Simulation summary

Crystal	Symmetry	System	Functional	Remark	Solution energy of Fe relative to bulk Fe [eV]
orthorhombic ZrSi2 (zirconium disilicide)	No. 63	iron interstitial defect	PBEsol on r2SCAN geometries	not checked against measurements	-1.17